With DFT (PBE), we obtain for L12 GaNi3 a density of states within about 0.2 eV of the Fermi level of 0.917 states/eV per atom, a mean Fermi velocity of 2.349 10⁵ m/s, a spin polarisation near the Fermi level of -47.57 % and a largest spin moment on one atom of 0.275 μB.